Crystal	Space group	System	Method	Result
W2SSe3	P3m1, trigonal	-1% uniaxial deformation along [1-100]	PBE+D3(BJ)	energy difference ΔE with respect to the unstrained lattice 1.508 meV per atom; tension-positive uniaxial stress -2.256 GPa
TiPBr	-	two-dimensional structure, -1.5% in-plane uniaxial strain perpendicular to the shortest lattice vector	PET-OMat-S (machine-learned potential)	energy difference ΔE with respect to the unstrained lattice 2.949 meV per atom; σ2D (uniaxial, tensile positive) -2.222 N/m